DFT results

compound & space group & theory & R at λ = 450 nm [%] & R at λ = 550 nm [%] & R at λ = 633 nm [%] & R at λ = 650 nm [%] \\
\hline
InMgCa & P4/nmm, no. 129 & DFT-r2SCAN & 55 & 71 & 71 & 70 \\
SnInZn2Ba & P4/nmm, no. 129 & DFT-r2SCAN & 58 & 53 & 51 & 51 \\